Formula; Space group; System; measured; Theory; Remark; Result
GeSi13; No. 8; neutral germanium on the silicon site (GeSi) (site 1 of 13), 42-atom simulation cell, Si-rich chemical potentials; -; DFT-PBEsol; -; energy of formation 0.00 eV
scandium gallium aluminum phosphide (ScGaAl2P4); No. 123; (110) face, 5.2 Å thick; -; DFT (r2SCAN); -; surface energy σ 0.51 J m-2
ordered In0.6Ga0.4As; No. 44; -; -; PBE0; -; calculated VBM–CBM gap 1.20 eV
ordered W0.5Mo0.5Te2; -; substitutional arsenic impurity at the tellurium site (AsTe) (site 4 of 4) in a sheet, x_As = 12.5%; -; WC; -; work function φ 4.32 eV
AlAs2Ga2Sb; No. 44; -; -; PET-OMat-S (machine-learned potential); -; V/N 25.8 Å^3/atom
ordered GaSe0.75S0.25; No. 156; substitutional tellurium impurity at the selenium site (TeSe) (site 2 of 3), substitution level 1/12; -; r2SCAN+D3(BJ); doubtful: it includes the strain energy of another functional's geometry; energy of substitution 0.75 eV
TiTaGe2; Amm2; -; -; PET-OMat-S (machine-learned potential); doubtful; B_0 139 GPa
intermetallic NiFe; No. 5; (100) face, 6.0 Å thick; -; DFT-PBEsol; -; surface energy σ 2.39 J m-2
tantalum tungsten nitride (TaWN2); No. 44; (100) face, 8.7 Å thick; -; DFT-PBEsol; -; calculated VBM–CBM gap 0.00 eV
zirconium oxide (ZrO2); No. 137; substitutional nitrogen impurity at the oxygen site (NO), x_N = 25%; -; DFT (LDA); -; "total spin magnetic moment of the cell 1 μB; maximum site-projected spin moment 0.587 μB"
Bi2SSeTe; No. 160; -; -; PBE+D3(BJ); -; V/N 28.6 Å^3/atom
gallium aluminum arsenide (GaAl2As3); No. 156; neutral aluminum vacancy (VAl) (site 2 of 2), 24-site supercell, all Δμ = 0 relative to the elemental phases; -; DFT (r2SCAN); doubtful; energy of formation 4.20 eV
ordered Hf0.5Ti0.5O2; No. 119; substitutional niobium impurity at the titanium site (NbTi), substitution level 1/5; -; PBE+U; -; "total spin magnetic moment of the cell 1 μB; maximum site-projected spin moment 0.240 μB"
MnP-type TeZr; -; (010) face, 5.7 Å thick; -; DFT-PBE; -; calculated VBM–CBM gap 0.00 eV
ZrTiO4; I-4m2; under -1% of biaxial strain in the (001) plane; -; DFT-PBEsol; -; "cell parameter a 3.848 angstrom; unit-cell edge length c 10.25 angstrom"
CSi3; No. 12; -; -; DFT (LDA); -; calculated VBM–CBM gap 0.00 eV
MgPb3I8; P2/m; sheet, 1 layer; -; revPBE+D3(BJ); -; hole effective mass m_h* harmonically averaged over directions 2.180 mₑ
ordered SnS1.5Se0.5; No. 44; (110) face, 15.7 Å thick; -; LAK; -; ionization potential 6.11 eV
GeSb2Se2Te2; -; substitutional phosphorus impurity at the tellurium site (PTe) (site 1 of 2) in a sheet, substitution level 1/8; -; rVV10; doubtful; work function φ 5.76 eV
RuTi; Pm-3m; (110) surface, 6.4 Å film; -; DFT (LDA); -; "avg. NN distance r_NN 2.568 angstrom; height difference between the highest and lowest nuclei in the film 4.256 angstrom; minimum distance between any two atoms 2.525 angstrom"
6H-SZn; No. 186; -; SZn (phase not stated): formation enthalpy -206 kJ/mol (298 K); DFT-PBE; -; ΔE_f -0.80 eV per atom
ordered CdS0.2Te0.8; No. 8; substitutional arsenic impurity at the tellurium site (AsTe) (site 2 of 4), substitution level 1/12; -; DFT-PBEsol; -; "cell parameter a 7.722 angstrom; cell parameter along the b axis 4.470 angstrom; unit-cell edge length c 18.55 angstrom; ⟨d_NN⟩ (dopant site, 4-fold coordination) 2.569 angstrom; relative change in mean atomic volume -1.643 %"
CNNbV; No. 156; (11-20) face, 4.3 Å thick; -; DFT-PBEsol; -; surface energy σ 2.97 J m-2
iridium nickel silicide (IrNiSi2); No. 26; (010) face, 6.0 Å thick; -; DFT-PBE; -; work function φ 4.80 eV
ordered Sc0.5In0.5N; No. 123; (110) face, 9.1 Å thick; -; rev-vdW-DF2; doubtful: the gap is so narrow that the bands may be crossed or inverted; calculated E_g^dir 0.597 eV
ClCs3O; No. 62; (010) face, 4.5 Å thick; -; DFT-PBE; -; ionization potential 2.20 eV
intermetallic OsRhAl2; No. 225; (110) face, 12.7 Å thick; -; DFT-PBEsol; -; "avg. NN distance r_NN 2.558 angstrom; height difference between the highest and lowest nuclei in the film 10.57 angstrom; minimum distance between any two atoms 2.540 angstrom"
lithium tantalum niobium oxide (Li2TaNbO6); No. 148; (11-20) face, 10.4 Å thick; -; DFT-PBE; doubtful: the cells may differ in a second way, such as a distortion that only some of them made, so their differences needn't come from the stated change; conduction band minimum below the vacuum level 3.59 eV
antifluorite Ca2Ge; -; neutral calcium self-interstitial (Ca_i), supercell of 48 atoms; -; DFT (LDA); doubtful: the moment doesn't fit the electron count, so bands are partly filled on this k-mesh; "calculated largest gap near E_F 0.379 eV; calculated energy of the lowest unoccupied state relative to the highest occupied state 0.000 eV"
IrPtGeSi; P21/m; (010) surface, 5.5 Å film; -; DFT-PBE; -; work function φ 4.70 eV
NbSSe7TaW2; No. 6; -; -; PBE+D3(BJ); -; ΔE_f -0.72 eV per atom
Pt3Se5Te; No. 156; -; -; DFT-PBEsol; doubtful: it includes the strain energy of another functional's geometry; ΔE_f -0.39 eV per atom